Calculated properties

surface reaction AlH2(N(CH3)2)(ads) → AlH2(ads) + N(CH3)2(ads) on Ni2Al3(10-11) with Al termination
functional: RPBE//rev-vdW-DF2
remark: only an estimate, as no saddle converged
activation barrier relative to the adsorbed reactant: 0.70 eV
transition-state energy referenced to the vapor-phase reactant: -1.11 eV